When A15 Nb3Ge [Pm-3n] is calculated with PBEsol+DMFT, the maximum PM-phase persistent d-shell moment is 0.145 Bohr magnetons and the largest instantaneous d-electron local moment is 1.728 Bohr magnetons.
When IrNiSi4(11-20) surface [R-3m] (3.9 Å film) is calculated with rev-vdW-DF2, the workfunction is 4.89 eV.
We ran PBEsol on a substitutional Pd impurity at the Sc site (site 1 of 2) in Sc2S3 (scandium sesquisulfide) [Fddd] (1 in 16) and found that its net spin magnetic moment per cell is 1 Bohr magnetons and its maximum site-projected spin moment is 0.367 Bohr magnetons.
We ran MGGAC on IrRhCo2(100) surface [I-4m2] (7.2 Å film) and found that its workfunction is 4.70 eV.
When Br substituting for Se (site 4 of 4) in MgCd2SSe2 [Cm] (1 in 12) is calculated with r²SCAN (remark: doubtful), the substitution energy E_sub is 1.11 eV.
We ran LDA on hexagonal chromium disilicide and found that its calculated largest energy gap near the Fermi level is 0.310 eV and its calculated gap between the highest occupied and lowest unoccupied levels is 0.310 eV. Measurements on it find a band gap of 0.3 eV (approximate).
We ran PET-OMat-S (machine-learned potential) on Sb substituting for Se in Cd3ZnS2Se2 [Cmm2] (1 in 8) and found that its substitution energy E_sub is 2.17 eV.
We ran PET-OMat-S (machine-learned potential) on Ir3Co2 [R-3m] and found that its K0 is 244 GPa.